SrCaPtCuAl4 (C2) (C2 atomic arrangement) was studied in r²SCAN+SOC (remark: doubtful: it includes the strain energy of another functional's geometry), where its ΔE relative to the Amm2 configuration equals 2.739 meV/atom.